First-principles data

| Formula | Space group | System | Method | Remark | Result |
|---|---|---|---|---|---|
| CrSe | P63/mmc | - | BLYP | - | net magnetic moment 0.0 μB per atom |
| Al5P2As3 | R3m | under biaxial strain of -0.5% in the (0001) plane | GFN1-xTB (tight binding) | - | volume 21 Å³ per atom |
| GeSi2C2Sn | Cm | under biaxial strain of +1.5% in the (100) plane | PBE | - | lattice constant a 11.49 Å; lattice constant b 3.537 Å; lattice constant c 5.178 Å; density 4.730 g/cm³; mean distance to the nearest neighbour 2.047 Å; shortest distance from Si to its first shell of neighbours 1.911 Å |
| C49 HfGe2 | - | under biaxial strain of +1% in the (001) plane | r2SCAN | - | longest distance from Ge to its first shell of neighbours 2.885 Å; strain normal to the (001) plane -0.639 % |
| ScTe3 | - | isolated sheet | HSE06 | doubtful: this k-mesh is coarse for a metal | work function 5.3 eV |
| FeB3N4 | P-6m2 | at a pressure of 1.5 GPa | GFN1-xTB (tight binding) | - | volume 10 Å³ per atom |
| PdSbI | Pca21 | under biaxial strain of -3% in the (001) plane | PBE+D3(BJ) | - | lattice constant a 6.440 Å; lattice constant b 6.631 Å; lattice constant c 6.904 Å; density 8.000 g/cm³; mean distance to the nearest neighbour 2.688 Å; shortest distance from I to its first shell of neighbours 2.774 Å |
| Cu12AlZnBi2 | P-6m2 | uniaxially strained by -1.6% along [11-20] | BLYP | - | density of states within about 0.4 eV of the Fermi level 0.303 states/eV per atom |